Simulation summary

With B3LYP-D4/C-PCM with no outer waters, we obtain for the [ZrF₂(OH)₃(H₂O)]⁻ anion in water (singlet octahedral complex) a minimum Zr–F bond length of 2.038 Å, a max. Zr-F bond distance of 2.046 Å, a minimum zirconium–oxygen bond length to an OH ligand of 2.024 Å, a greatest zirconium–oxygen distance to coordinated OH⁻ of 2.064 Å and a Zr–OH₂ distance of 2.405 Å.